Relaxed structures from a DFT study of the reaction O-H* + Al(OMe)3 → O-Al(OMe)2* + MeOH (first ligand exchange) on α-cristobalite SiO2(101) with 4.9 single silanols per nm²

They can include metastable forms, forms that only their symmetry keeps from distorting, and reference structures, such as a clean host or a free molecule. Many lattices were held, and may come from another functional. Learned potentials proposed many of the starting structures, and made any amorphous part.

A slab (1 Al, 3 C, 25 H, 67 O and 32 Si atoms), relaxed in r2SCAN+rVV10 with the first 40 atoms held:
128
Lattice="12.8567 0 0 -2.0524 12.6918 0 0 0 25" pbc="T T F"
H 7.08 2.814 6
H 3.353 5.987 6
H -0.375 9.16 6
H 8.755 12.333 6
H 1.73 0.184 6.474
H 10.859 3.357 6.474
H 7.132 6.53 6.474
H 3.405 9.703 6.474
O 5.86 1.102 7.332
O 2.133 4.275 7.332
O 11.262 7.448 7.332
O 7.535 10.621 7.332
Si 6.589 2.542 7.355
Si 2.862 5.715 7.355
Si -0.866 8.888 7.355
Si 8.264 12.061 7.355
Si 2.254 0.294 7.843
O 9.266 0.518 7.774
Si 11.383 3.467 7.843
O 5.539 3.691 7.774
Si 7.656 6.64 7.843
O 1.812 6.864 7.774
Si 3.929 9.813 7.843
O 10.942 10.037 7.774
O 0 2.816 7.898
O 9.129 5.989 7.898
O 5.402 9.162 7.898
O 1.675 12.335 7.898
Si 5.232 0.017 8.345
O 2.383 1.84 8.29
Si 1.505 3.19 8.345
O 11.512 5.013 8.29
Si 10.634 6.363 8.345
O 7.785 8.186 8.29
Si 6.907 9.536 8.345
O 4.058 11.358 8.29
O 7.806 2.577 8.414
O 4.078 5.75 8.414
O 0.351 8.923 8.414
O 9.48 12.096 8.414
Si 10.776 11.238 8.848
Si 9.106 1.719 8.855
O 10.409 2.673 8.869
Si 5.377 4.897 8.866
O 6.686 5.842 8.866
Si 1.645 8.068 8.857
O 2.959 9.012 8.867
O -0.774 12.19 8.867
O 5.286 0.616 9.846
O 1.536 3.82 9.829
O 10.647 6.993 9.829
O 7.002 10.157 9.822
O 10.523 10.664 10.332
O 8.908 1.15 10.361
O 5.171 4.398 10.396
O 1.391 7.546 10.365
O 0.066 2.13 11.213
O 9.226 5.283 11.238
O 5.532 8.414 11.153
Si 6.315 9.832 11.232
O 1.737 11.608 11.191
Si 4.591 0.317 11.271
Si 0.864 3.542 11.264
Si 9.987 6.718 11.271
O 5.257 11.035 11.505
O 3.613 1.551 11.61
O -0.151 4.747 11.613
O 8.95 7.903 11.629
Si 9.372 1.33 11.903
Si 1.878 7.717 11.901
Si 11.031 10.846 11.856
Si 5.606 4.566 11.954
O 3.359 7.094 12.03
O -0.362 10.197 12.005
O 10.852 0.75 12.155
O 7.094 3.984 12.171
O 9.417 2.879 12.342
Si 4.878 7.518 12.349
O -1.684 12.408 12.255
O 5.741 0.25 12.43
Si 12.411 1.103 12.367
O 2.02 3.521 12.394
Si 8.651 4.302 12.403
O 11.153 6.739 12.389
O 1.992 9.258 12.386
O 7.418 9.869 12.408
Si 1.146 10.645 12.375
O 5.666 6.109 12.458
Si 5.055 12.131 12.662
O 8.336 0.463 12.82
Si 3.343 2.661 12.761
Si -0.392 5.872 12.757
Si 8.762 9.032 12.786
O 9.992 10.079 12.823
O 4.585 3.694 12.86
O 0.874 6.873 12.851
O 5.028 8.508 13.624
H 5.032 10.177 13.736
O 1.214 11.484 13.745
O -0.201 1.802 13.821
O 8.884 5.026 13.845
O 4.916 11.143 14.017
H 3.214 0.939 14.165
H 0.709 1.758 14.151
O 3.012 1.889 14.155
H 9.798 5.04 14.168
O -0.748 5.141 14.169
O 8.607 8.341 14.239
H -0.421 4.242 14.294
H 8.515 7.38 14.259
H 1.86 11.317 14.512
H 4.83 8.505 14.617
O 2.731 11.316 15.75
Al 4.431 10.988 15.82
H 9.11 0.029 15.852
O 4.768 9.279 16
H 6.695 8.556 16.306
H 0.919 11.864 16.558
O 5.305 12.077 16.771
C 6.661 12.438 16.837
C 5.776 8.763 16.867
C 1.911 11.543 16.891
H 7.283 11.62 17.226
H 5.421 7.834 17.323
H 8.831 0.605 17.505
H 1.795 10.626 17.48
H 2.338 12.326 17.526
H 6.009 9.474 17.666

A slab (1 Al, 3 C, 25 H, 67 O and 32 Si atoms), relaxed in r2SCAN+rVV10 with the first 40 atoms held:
128
Lattice="12.8567 0 0 -2.0524 12.6918 0 0 0 25" pbc="T T F"
H 7.08 2.814 6
H 3.353 5.987 6
H -0.375 9.16 6
H 8.755 12.333 6
H 1.73 0.184 6.474
H 10.859 3.357 6.474
H 7.132 6.53 6.474
H 3.405 9.703 6.474
O 5.86 1.102 7.332
O 2.133 4.275 7.332
O 11.262 7.448 7.332
O 7.535 10.621 7.332
Si 6.589 2.542 7.355
Si 2.862 5.715 7.355
Si -0.866 8.888 7.355
Si 8.264 12.061 7.355
Si 2.254 0.294 7.843
O 9.266 0.518 7.774
Si 11.383 3.467 7.843
O 5.539 3.691 7.774
Si 7.656 6.64 7.843
O 1.812 6.864 7.774
Si 3.929 9.813 7.843
O 10.942 10.037 7.774
O 0 2.816 7.898
O 9.129 5.989 7.898
O 5.402 9.162 7.898
O 1.675 12.335 7.898
Si 5.232 0.017 8.345
O 2.383 1.84 8.29
Si 1.505 3.19 8.345
O 11.512 5.013 8.29
Si 10.634 6.363 8.345
O 7.785 8.186 8.29
Si 6.907 9.536 8.345
O 4.058 11.358 8.29
O 7.806 2.577 8.414
O 4.078 5.75 8.414
O 0.351 8.923 8.414
O 9.48 12.096 8.414
Si 1.645 8.064 8.847
Si 9.109 1.722 8.85
O 10.41 2.678 8.865
Si 5.378 4.893 8.855
O 6.681 5.849 8.866
O 2.953 9.015 8.87
Si 10.78 11.238 8.853
O -0.773 12.192 8.867
O 5.256 0.631 9.835
O 1.546 3.837 9.821
O 10.686 7.018 9.814
O 6.9 10.151 9.845
O 1.396 7.462 10.324
O 8.942 1.157 10.352
O 5.193 4.332 10.361
O 10.57 10.671 10.351
O 0.144 2.122 11.218
O 9.2 5.348 11.181
Si 10.002 6.754 11.241
Si 4.623 0.393 11.298
Si 0.889 3.56 11.26
O 5.453 8.538 11.329
Si 6.267 9.942 11.318
O 1.776 11.673 11.316
O 3.597 1.608 11.611
O -0.165 4.737 11.6
O 8.984 7.96 11.571
O 5.294 11.172 11.695
Si 1.913 7.636 11.843
Si 9.435 1.396 11.877
Si 5.676 4.538 11.895
Si 11.087 10.846 11.877
O 3.382 6.989 11.999
O 10.904 0.772 12.13
O 7.154 3.931 12.125
O -0.3 10.213 12.054
O 9.564 2.968 12.239
O 2.068 9.192 12.242
Si 8.699 4.325 12.341
O 5.786 6.101 12.296
O -1.645 12.405 12.291
O 5.789 0.453 12.41
Si 12.458 1.109 12.37
O 2.045 3.6 12.392
O 11.152 6.743 12.38
Si 4.887 7.44 12.382
O 7.458 9.926 12.421
Si 1.24 10.577 12.39
Si 3.369 2.737 12.748
Si -0.393 5.867 12.739
Si 8.783 9.055 12.746
O 8.386 0.656 12.841
O 4.636 3.737 12.844
O 0.884 6.858 12.828
O 10.045 10.063 12.84
Si 5.076 12.324 12.832
O -0.164 1.822 13.822
O 8.92 5.052 13.789
O 4.984 8.032 13.893
O 1.446 11.152 13.891
H 9.829 5.027 14.126
H 0.748 1.785 14.151
O 3.011 2.025 14.173
O -0.742 5.144 14.158
H 8.601 7.33 14.154
O 8.542 8.296 14.167
H 4.216 8.557 14.245
H -0.436 4.233 14.265
O 4.904 11.721 14.285
H 3.455 1.192 14.371
H 2.094 10.627 14.417
H 6.241 8.989 15.028
O 3.323 9.616 15.22
H 7.716 10.909 15.201
Al 4.616 10.729 15.635
H 1.7 8.444 15.717
O 6.134 9.652 15.746
C 7.382 10.332 16.066
C 2.633 8.795 16.166
H 8.122 9.587 16.341
H 3.241 7.924 16.434
H 6.451 0.785 16.87
H 7.151 10.991 16.901
H 2.403 9.357 17.077
O 4.553 11.419 17.179
C 6.282 0.016 17.636
H 5.23 0.07 17.945
H 6.899 0.266 18.507

A slab (1 Al, 3 C, 25 H, 67 O and 32 Si atoms), relaxed in r2SCAN+rVV10 with the first 40 atoms held:
128
Lattice="12.8567 0 0 -2.0524 12.6918 0 0 0 25" pbc="T T F"
H 7.08 2.814 6
H 3.353 5.987 6
H -0.375 9.16 6
H 8.755 12.333 6
H 1.73 0.184 6.474
H 10.859 3.357 6.474
H 7.132 6.53 6.474
H 3.405 9.703 6.474
O 5.86 1.102 7.332
O 2.133 4.275 7.332
O 11.262 7.448 7.332
O 7.535 10.621 7.332
Si 6.589 2.542 7.355
Si 2.862 5.715 7.355
Si -0.866 8.888 7.355
Si 8.264 12.061 7.355
Si 2.254 0.295 7.843
O 9.267 0.518 7.774
Si 11.383 3.467 7.843
O 5.539 3.691 7.774
Si 7.656 6.64 7.843
O 1.812 6.864 7.774
Si 3.929 9.813 7.843
O 10.941 10.037 7.774
O 0 2.816 7.898
O 9.129 5.989 7.898
O 5.402 9.162 7.898
O 1.675 12.335 7.898
Si 5.232 0.017 8.345
O 2.383 1.84 8.29
Si 1.505 3.19 8.345
O 11.512 5.013 8.29
Si 10.634 6.363 8.345
O 7.785 8.186 8.29
Si 6.907 9.536 8.345
O 4.058 11.358 8.29
O 7.806 2.577 8.414
O 4.078 5.75 8.414
O 0.351 8.923 8.414
O 9.481 12.096 8.414
Si 10.772 11.235 8.849
Si 9.108 1.72 8.852
O 10.408 2.676 8.867
Si 5.38 4.895 8.854
O 6.683 5.85 8.864
Si 1.65 8.067 8.858
O 2.957 9.02 8.865
O -0.775 12.185 8.868
O 5.236 0.637 9.835
O 1.542 3.805 9.839
O 10.667 7.006 9.822
O 6.953 10.19 9.817
O 10.485 10.643 10.321
O 8.93 1.145 10.357
O 5.204 4.351 10.365
O 1.467 7.513 10.367
O 9.249 5.295 11.218
O 5.514 8.477 11.187
Si 6.298 9.891 11.248
Si 4.57 0.386 11.286
O 0.117 2.115 11.257
Si 0.898 3.536 11.293
Si 10.012 6.725 11.262
O 1.743 11.662 11.276
O 3.602 1.618 11.648
O -0.13 4.742 11.625
O 8.964 7.902 11.615
O 5.254 11.075 11.608
Si 11.053 10.794 11.828
Si 9.438 1.342 11.884
Si 5.68 4.548 11.902
Si 1.935 7.716 11.907
O -0.34 10.134 11.886
O 10.9 0.723 12.13
O 7.158 3.939 12.138
O 3.421 7.121 12.133
O -1.652 12.35 12.231
O 9.521 2.897 12.298
O 5.793 6.11 12.323
O 2.035 9.266 12.344
O 5.785 0.393 12.37
Si 12.463 1.053 12.38
O 2.039 3.551 12.438
Si 8.71 4.291 12.377
O 11.174 6.745 12.385
Si 4.965 7.493 12.363
O 7.445 9.92 12.384
Si 1.129 10.618 12.376
Si 5.059 12.255 12.677
O 8.382 0.534 12.827
Si 3.386 2.727 12.822
O 4.641 3.757 12.842
Si -0.362 5.883 12.752
O 0.908 6.879 12.84
Si 8.755 9.038 12.753
O 10.039 10.013 12.827
O 8.942 4.997 13.83
O 5.194 8.287 13.784
O 1.061 11.324 13.801
O -0.159 1.693 13.857
H 4.952 10.496 14.098
O 4.829 11.465 14.147
H 0.725 1.573 14.235
H 9.851 4.955 14.166
O -0.733 5.188 14.179
H 6.088 8.203 14.153
O 8.374 8.333 14.171
O 3.138 2.058 14.262
H 8.726 7.449 14.333
H -0.285 4.364 14.404
H 6.65 2.345 14.481
H 1.628 11.102 14.602
H 3.871 1.52 14.659
O 5.382 0.908 15.296
C 6.172 2.084 15.434
H 5.531 2.922 15.729
Al 3.905 12.031 15.739
H 1.89 8.975 15.812
O 2.598 10.907 15.784
H 6.916 12.271 16.073
H 6.95 1.962 16.197
H 3.559 9.153 16.392
C 2.567 9.62 16.381
O 5.071 11.825 16.947
C 6.441 12.111 17.053
H 2.205 9.685 17.411
H 6.96 11.279 17.543
H 8.659 0.32 17.657

A slab (1 Al, 3 C, 25 H, 67 O and 32 Si atoms), relaxed in r2SCAN+rVV10 with the first 40 atoms held:
128
Lattice="12.8567 0 0 -2.0524 12.6918 0 0 0 25" pbc="T T F"
H 7.08 2.814 6
H 3.353 5.987 6
H -0.375 9.16 6
H 8.755 12.333 6
H 1.73 0.184 6.474
H 10.859 3.357 6.474
H 7.132 6.53 6.474
H 3.405 9.703 6.474
O 5.86 1.102 7.332
O 2.133 4.275 7.332
O 11.262 7.448 7.332
O 7.535 10.621 7.332
Si 6.589 2.542 7.355
Si 2.862 5.715 7.355
Si -0.866 8.888 7.355
Si 8.264 12.061 7.355
Si 2.254 0.295 7.843
O 9.267 0.518 7.774
Si 11.383 3.467 7.843
O 5.539 3.691 7.774
Si 7.656 6.64 7.843
O 1.812 6.864 7.774
Si 3.929 9.813 7.843
O 10.941 10.037 7.774
O 0 2.816 7.898
O 9.129 5.989 7.898
O 5.402 9.162 7.898
O 1.675 12.335 7.898
Si 5.232 0.017 8.345
O 2.383 1.84 8.29
Si 1.505 3.19 8.345
O 11.512 5.013 8.29
Si 10.634 6.363 8.345
O 7.785 8.186 8.29
Si 6.907 9.536 8.345
O 4.058 11.358 8.29
O 7.806 2.577 8.414
O 4.078 5.75 8.414
O 0.351 8.923 8.414
O 9.481 12.096 8.414
Si 10.772 11.235 8.848
Si 9.108 1.72 8.852
O 10.408 2.676 8.867
Si 5.38 4.896 8.854
O 6.683 5.85 8.864
Si 1.651 8.067 8.858
O 2.957 9.02 8.865
O -0.775 12.184 8.868
O 5.239 0.634 9.838
O 1.544 3.805 9.838
O 10.669 7.004 9.822
O 6.95 10.189 9.818
O 10.477 10.643 10.319
O 8.929 1.146 10.357
O 5.202 4.35 10.364
O 1.468 7.513 10.367
O 9.25 5.29 11.214
O 5.514 8.473 11.187
Si 4.572 0.378 11.287
O 0.122 2.106 11.25
Si 0.899 3.529 11.291
Si 10.013 6.719 11.261
Si 6.3 9.886 11.25
O 1.746 11.654 11.268
O -0.132 4.733 11.625
O 8.964 7.896 11.612
O 5.255 11.067 11.619
O 3.603 1.609 11.653
Si 11.049 10.789 11.825
Si 9.437 1.341 11.884
Si 5.679 4.544 11.9
Si 1.933 7.712 11.909
O -0.343 10.128 11.868
O 10.9 0.723 12.128
O 7.157 3.936 12.134
O 3.421 7.122 12.138
O -1.655 12.344 12.233
O 9.521 2.895 12.3
O 5.791 6.105 12.323
O 2.027 9.263 12.349
O 5.78 0.38 12.381
Si 12.464 1.049 12.377
O 2.039 3.545 12.436
Si 8.709 4.288 12.374
O 11.174 6.738 12.385
Si 4.966 7.49 12.364
O 7.448 9.912 12.385
Si 1.121 10.615 12.367
Si 5.062 12.25 12.685
O 8.38 0.533 12.825
Si 3.385 2.722 12.823
O 4.64 3.752 12.84
Si -0.363 5.874 12.752
O 0.908 6.87 12.839
Si 8.757 9.028 12.753
O 10.041 10.004 12.827
O -0.154 1.697 13.85
O 8.939 5 13.826
O 5.198 8.282 13.786
O 1.039 11.328 13.787
H 5.003 10.502 14.124
H 0.728 1.574 14.229
H 9.846 4.955 14.165
O -0.73 5.176 14.179
H 6.09 8.194 14.158
O 8.378 8.316 14.168
O 4.831 11.463 14.159
O 3.135 2.06 14.266
H 8.721 7.426 14.318
H 6.539 2.352 14.416
H -0.298 4.34 14.388
H 1.603 11.103 14.59
H 3.864 1.524 14.673
O 5.362 0.899 15.329
C 6.183 2.061 15.412
H 2.776 8.853 15.421
Al 3.893 12.014 15.727
H 5.6 2.893 15.819
O 2.577 10.893 15.768
H 7.053 1.895 16.058
C 2.604 9.557 16.246
H 1.644 9.318 16.712
O 5.12 11.823 16.88
H 3.398 9.418 16.988
C 5.195 12.051 18.263
H 6.808 0.325 18.55
H 6.244 12.055 18.577
H 4.677 11.266 18.831

A slab (1 Al, 3 C, 25 H, 67 O and 32 Si atoms), relaxed in r2SCAN+rVV10 with the first 40 atoms held:
128
Lattice="12.8567 0 0 -2.0524 12.6918 0 0 0 25" pbc="T T F"
H 7.08 2.814 6
H 3.353 5.987 6
H -0.375 9.16 6
H 8.755 12.333 6
H 1.73 0.184 6.474
H 10.859 3.357 6.474
H 7.132 6.53 6.474
H 3.405 9.703 6.474
O 5.86 1.102 7.332
O 2.133 4.275 7.332
O 11.262 7.448 7.332
O 7.535 10.621 7.332
Si 6.589 2.542 7.355
Si 2.862 5.715 7.355
Si -0.866 8.888 7.355
Si 8.264 12.061 7.355
Si 2.254 0.295 7.843
O 9.267 0.518 7.774
Si 11.383 3.467 7.843
O 5.539 3.691 7.774
Si 7.656 6.64 7.843
O 1.812 6.864 7.774
Si 3.929 9.813 7.843
O 10.941 10.037 7.774
O 0 2.816 7.898
O 9.129 5.989 7.898
O 5.402 9.162 7.898
O 1.675 12.335 7.898
Si 5.232 0.017 8.345
O 2.383 1.84 8.29
Si 1.505 3.19 8.345
O 11.512 5.013 8.29
Si 10.634 6.363 8.345
O 7.785 8.186 8.29
Si 6.907 9.536 8.345
O 4.058 11.358 8.29
O 7.806 2.577 8.414
O 4.078 5.75 8.414
O 0.351 8.923 8.414
O 9.481 12.096 8.414
Si 5.382 4.895 8.847
Si 9.103 1.718 8.858
O 10.409 2.67 8.865
O 6.681 5.853 8.862
Si 1.652 8.066 8.851
O 2.952 9.025 8.867
Si 10.778 11.237 8.853
O -0.771 12.189 8.868
O 5.22 0.662 9.825
O 1.53 3.791 9.843
O 10.665 7.009 9.821
O 6.938 10.191 9.816
O 5.21 4.324 10.343
O 10.573 10.646 10.343
O 8.881 1.152 10.357
O 1.463 7.503 10.355
O 9.26 5.283 11.213
O 5.425 8.541 11.184
Si 6.242 9.938 11.242
Si 4.571 0.472 11.284
O 0.052 2.159 11.298
Si 0.873 3.557 11.3
Si 9.995 6.727 11.256
O 1.725 11.736 11.298
O 3.572 1.678 11.645
O -0.134 4.79 11.598
O 8.935 7.9 11.59
O 5.232 11.152 11.57
Si 9.379 1.323 11.893
Si 5.691 4.577 11.869
Si 1.938 7.697 11.891
Si 11.018 10.835 11.89
O 10.848 0.692 12.075
O 7.154 3.95 12.128
O 3.412 7.103 12.14
O -0.349 10.225 12.104
O 5.827 6.152 12.212
O 9.501 2.88 12.308
Si 4.96 7.503 12.346
O 2.047 9.277 12.27
Si 1.179 10.625 12.322
O -1.691 12.393 12.272
O 5.755 0.463 12.379
Si 12.382 1.084 12.401
O 2.014 3.586 12.443
Si 8.708 4.284 12.375
O 11.156 6.771 12.383
O 7.389 9.911 12.381
Si -0.379 5.907 12.744
Si 8.7 9.028 12.732
Si 4.994 12.254 12.734
Si 3.391 2.804 12.823
O 4.617 3.856 12.816
O 0.885 6.919 12.836
O 9.972 10.02 12.806
O 8.339 0.524 12.852
O 8.94 5.016 13.817
O 5.191 8.213 13.797
O -0.253 1.697 13.88
O 1.39 11.296 13.861
H 6.094 8.16 14.146
O 8.34 8.296 14.143
H 2.332 11.415 14.111
O 4.552 11.493 14.112
H 9.84 4.959 14.171
O -0.731 5.192 14.164
O 3.37 2.176 14.29
H 8.667 7.394 14.264
H -0.843 8.536 14.272
H 4.906 10.607 14.267
H 0.402 1.185 14.417
H -0.298 4.352 14.361
H 2.7 1.51 14.593
O -0.973 10.392 15.168
O 1.688 0.469 15.323
C -1.028 8.99 15.254
Al 0.27 11.51 15.406
H 10.83 8.68 15.583
H -0.294 8.585 15.963
H 1.657 2.176 16.497
C 1.385 1.119 16.57
O 1.438 11.315 16.624
H 4.397 0.51 16.681
H 0.315 1.036 16.781
H 3.432 11.812 16.835
C 2.436 12.188 17.098
H 1.945 0.671 17.397
H 2.383 12.266 18.19

A slab (1 Al, 3 C, 25 H, 67 O and 32 Si atoms), relaxed in r2SCAN+rVV10 with the first 40 atoms held:
128
Lattice="12.8567 0 0 -2.0524 12.6918 0 0 0 25" pbc="T T F"
H 7.08 2.814 6
H 3.353 5.987 6
H -0.375 9.16 6
H 8.755 12.333 6
H 1.73 0.184 6.474
H 10.859 3.357 6.474
H 7.132 6.53 6.474
H 3.405 9.703 6.474
O 5.86 1.102 7.332
O 2.133 4.275 7.332
O 11.262 7.448 7.332
O 7.535 10.621 7.332
Si 6.589 2.542 7.355
Si 2.862 5.715 7.355
Si -0.866 8.888 7.355
Si 8.264 12.061 7.355
Si 2.254 0.294 7.843
O 9.266 0.518 7.774
Si 11.383 3.467 7.843
O 5.539 3.691 7.774
Si 7.656 6.64 7.843
O 1.812 6.864 7.774
Si 3.929 9.813 7.843
O 10.942 10.037 7.774
O 0 2.816 7.898
O 9.129 5.989 7.898
O 5.402 9.162 7.898
O 1.675 12.335 7.898
Si 5.232 0.017 8.345
O 2.383 1.84 8.29
Si 1.505 3.19 8.345
O 11.512 5.013 8.29
Si 10.634 6.363 8.345
O 7.785 8.186 8.29
Si 6.907 9.536 8.345
O 4.058 11.358 8.29
O 7.806 2.577 8.414
O 4.078 5.75 8.414
O 0.351 8.923 8.414
O 9.48 12.096 8.414
Si 9.111 1.722 8.843
Si 10.772 11.235 8.847
O 10.408 2.68 8.867
Si 5.379 4.892 8.851
O 6.679 5.851 8.865
Si 1.651 8.066 8.86
O 2.956 9.021 8.866
O -0.774 12.185 8.869
O 5.249 0.629 9.845
O 1.546 3.829 9.825
O 10.67 7.012 9.821
O 6.919 10.173 9.833
O 8.954 1.134 10.342
O 5.206 4.289 10.338
O 10.478 10.645 10.317
O 1.474 7.507 10.366
O 0.143 2.123 11.234
O 9.203 5.345 11.212
Si 4.579 0.377 11.295
Si 0.902 3.555 11.277
Si 10.005 6.751 11.26
O 5.503 8.511 11.286
Si 6.298 9.914 11.294
O 1.775 11.643 11.275
O -0.14 4.745 11.614
O 8.985 7.951 11.613
O 3.595 1.597 11.659
O 5.291 11.126 11.679
Si 9.491 1.38 11.849
O -0.325 10.124 11.839
Si 11.076 10.803 11.811
Si 5.696 4.501 11.867
Si 1.948 7.696 11.909
O 10.937 0.737 12.124
O 7.173 3.884 12.113
O 3.426 7.084 12.135
O 9.592 2.944 12.213
O 5.818 6.07 12.22
O -1.611 12.361 12.199
Si 8.714 4.293 12.348
O 2.042 9.248 12.347
O 5.771 0.392 12.416
Si 12.504 1.062 12.362
O 2.054 3.581 12.408
O 11.164 6.742 12.389
Si 4.975 7.436 12.392
O 7.471 9.957 12.408
Si 1.137 10.598 12.359
Si -0.369 5.881 12.747
Si 5.099 12.339 12.708
O 8.417 0.626 12.809
Si 3.378 2.732 12.811
O 4.658 3.731 12.831
O 0.905 6.871 12.837
Si 8.784 9.074 12.761
O 10.071 10.047 12.836
O -0.106 1.7 13.837
O 8.935 4.953 13.823
O 1.019 11.309 13.779
O 5.191 8.048 13.882
H 0.794 1.618 14.19
H 9.845 4.917 14.154
O -0.736 5.18 14.173
H 6.103 8.078 14.203
O 8.418 8.373 14.185
O 3.074 2.095 14.255
O 4.94 11.734 14.272
H -0.281 4.359 14.394
H 8.835 7.528 14.388
H 6.5 2.324 14.46
H 1.589 11.122 14.586
H 3.791 1.579 14.714
H 5.761 11.42 14.687
H 3.171 9.036 15.216
O 5.209 1.009 15.443
C 6.056 2.158 15.45
H 5.465 3.041 15.705
O 2.556 10.95 15.774
Al 3.811 12.133 15.753
C 2.735 9.567 16.068
H 6.866 2.054 16.182
H 1.763 9.127 16.303
O 5.112 11.928 16.838
H 3.396 9.434 16.932
C 5.199 11.917 18.242
H 6.187 11.558 18.546
H 7.114 0.23 18.661
H 4.446 11.257 18.694

A slab (1 Al, 2 C, 21 H, 66 O and 32 Si atoms), relaxed in r2SCAN+rVV10 with the first 40 atoms held:
122
Lattice="12.8567 0 0 -2.0524 12.6918 0 0 0 25" pbc="T T F"
H 7.08 2.814 6
H 3.353 5.987 6
H -0.375 9.16 6
H 8.755 12.333 6
H 1.73 0.184 6.474
H 10.859 3.357 6.474
H 7.132 6.53 6.474
H 3.405 9.703 6.474
O 5.86 1.102 7.332
O 2.133 4.275 7.332
O 11.262 7.448 7.332
O 7.535 10.621 7.332
Si 6.589 2.542 7.355
Si 2.862 5.715 7.355
Si -0.866 8.888 7.355
Si 8.264 12.061 7.355
Si 2.254 0.295 7.843
O 9.267 0.518 7.774
Si 11.383 3.467 7.843
O 5.539 3.691 7.774
Si 7.656 6.64 7.843
O 1.812 6.864 7.774
Si 3.929 9.813 7.843
O 10.941 10.037 7.774
O 0 2.816 7.898
O 9.129 5.989 7.898
O 5.402 9.162 7.898
O 1.675 12.335 7.898
Si 5.232 0.017 8.345
O 2.383 1.84 8.29
Si 1.505 3.19 8.345
O 11.512 5.013 8.29
Si 10.634 6.363 8.345
O 7.785 8.186 8.29
Si 6.907 9.536 8.345
O 4.058 11.358 8.29
O 7.806 2.577 8.414
O 4.078 5.75 8.414
O 0.351 8.923 8.414
O 9.481 12.096 8.414
Si 9.107 1.72 8.854
O 10.408 2.676 8.866
Si 5.378 4.893 8.855
O 6.68 5.849 8.864
Si 1.651 8.063 8.852
O 2.953 9.021 8.865
Si 10.782 11.237 8.856
O -0.775 12.196 8.864
O 5.22 0.678 9.816
O 1.52 3.842 9.817
O 10.653 7.009 9.822
O 6.923 10.183 9.824
O 1.46 7.458 10.336
O 8.932 1.147 10.361
O 5.193 4.326 10.357
O 10.598 10.652 10.351
O 0.062 2.194 11.245
O 9.177 5.362 11.237
O 5.451 8.528 11.234
O 1.701 11.733 11.246
Si 4.522 0.462 11.254
Si 0.844 3.615 11.26
Si 9.971 6.776 11.26
Si 6.255 9.929 11.263
O 3.542 1.684 11.615
O -0.181 4.826 11.572
O 8.955 7.991 11.583
O 5.233 11.143 11.603
Si 9.414 1.381 11.893
Si 5.651 4.548 11.897
Si 1.923 7.708 11.87
Si 11.077 10.874 11.887
O 3.393 7.094 12.14
O 10.876 0.779 12.182
O 7.123 3.937 12.157
O 2.055 9.28 12.181
O -0.317 10.26 12.154
O -1.669 12.446 12.232
O 5.738 0.488 12.342
O 9.497 2.944 12.266
O 5.78 6.118 12.264
Si 12.438 1.143 12.391
O 1.997 3.664 12.388
Si 8.668 4.326 12.383
O 11.122 6.798 12.396
Si 4.935 7.487 12.378
O 7.406 9.966 12.398
Si 1.235 10.663 12.395
Si -0.404 5.938 12.733
Si 8.737 9.104 12.743
Si 5.003 12.331 12.656
O 8.345 0.578 12.834
Si 3.307 2.795 12.79
O 4.597 3.781 12.848
O 0.862 6.941 12.824
O 10.002 10.105 12.83
O 8.911 5.01 13.844
O 5.162 8.195 13.831
O 1.58 11.275 13.82
O -0.147 1.807 13.851
O -0.755 5.208 14.147
O 4.565 11.618 14.119
H 0.773 1.778 14.164
O 2.941 2.124 14.203
H 9.823 4.97 14.17
H 6.06 8.134 14.187
O 8.385 8.376 14.156
H -0.318 4.371 14.343
H 8.771 7.507 14.321
H 5.001 10.797 14.4
H 3.601 1.518 14.663
Al 2.816 11.655 14.953
O 4.708 0.632 15.366
H 6.629 1.402 15.625
H 1.752 9.019 15.697
H 5.288 2.487 16.037
C 5.629 1.448 16.073
O 3.202 10.47 16.104
H 3.353 8.414 16.161
C 2.62 9.208 16.344
H 5.703 1.14 17.121
H 2.288 9.138 17.386
